Simulation summary

| Compound | System | Theory | Remark | Quadrupole coupling C_Q of ⁶⁷Zn [MHz] |
|---|---|---|---|---|
| InGaZnO4 in a low-density amorphous state at 5.24 g/cm³ | Zn atom (bonded to 4 O; 3.59 Å from the defect) at interstitial H (charge -1; as a hydroxyl; nearest metals Ga at 2.5 Å, In at 2.6 Å, In at 2.8 Å, In at 2.8 Å and In at 3.1 Å) | HSE06 on r²SCAN geometries | such values missed their lab check; a learned potential made the glass; metals trap two of the electrons, and in HSE06 such forms are almost never as stable as charge +1 | -23.4 |